Task: estimate the DFT-r2SCAN result for BaZnO2 [Cmcm] (+2% biaxial strain in the (010) plane, other dimensions held).
Answer: strain energy 8.413 meV atom⁻¹ and ⟨σ_∥⟩ (tension positive) 4.153 GPa

Task: estimate the MACE-MPA-0+D3(BJ) (machine-learned potential) result for trigonal Sn3GeS2Se6 [P3m1] ((0001) biaxial strain, ε = +0.8%).
Answer: strain energy 1.156 meV atom⁻¹ and ⟨σ_∥⟩ (tension positive) 0.948 GPa

Task: estimate the DFT-HSE06 result for tetragonal ZnCd4S4Te [I-4].
Answer: lowest q = 0 optical phonon frequency ν_opt (minus sign if imaginary) 53.02 cm-1

Task: estimate the DFT-HSE06 result for monoclinic Cs2TiF4Cl2 [C2/m] (under 3 GPa pressure).
Answer: calculated energy gap 4.8 eV

Q: What does DFT-PBEsol give for Zn2Si [Fm-3m] (+2% biaxial strain in the (001) plane)?
A: The volume per atom is 17 Å^3/atom.

Q: What does HISS give for full-Heusler LiRh2Si?
A: The calculated energy gap is 0.0 eV.

Task: estimate the DFT-r2SCAN result for AlBN2 [Pmc21].
Answer: lattice parameter along the a axis 2.825 angstrom, b-axis lattice constant 5.003 angstrom, unit-cell parameter c 4.554 angstrom, mass per unit volume 3.395 g/cm3, mean nearest-neighbour (NN) spacing 1.659 angstrom and shortest Al–neighbor distance in the first coordination shell 1.835 angstrom

Task: estimate the MACE-MPA-0 (machine-learned potential) result for monoclinic Zn-Ga-Al compound Zn2GaAl [C2/m] (under 16 GPa pressure) (remark: without LO-TO splitting).
Answer: top zone-centre optical mode 343 cm-1

Task: estimate the DFT-r2SCAN result for monoclinic W3SiGe5 [C2] ([001], [010] shear strain component = +5.4%) (remark: without LO-TO splitting).
Answer: top zone-centre optical mode 357 cm-1

Task: estimate the DFT-r2SCAN result for 2H-YCuO2 [P6_3/mmc] (+1.6% [0001] uniaxial strain, lateral dimensions fixed).
Answer: strain energy 3.457 meV atom⁻¹ and uniaxial stress (+ tensile, − compressive) 4.473 GPa

Task: estimate the WC+SOC result for SbRh3 [Pm-3m] (+2.4% biaxial strain in the (001) plane).
Answer: density of electronic states g(E) within roughly 0.2 eV on either side of the Fermi level 0.642 states/eV per atom and average Fermi velocity 3.071 10⁵ m/s

Task: estimate the rVV10 result for monoclinic HfPt2Se5Te [Cm] (remark: doubtful: the gap is so narrow that the bands may be inverted).
Answer: hole effective mass (harmonic mean over directions) 0.549 m_0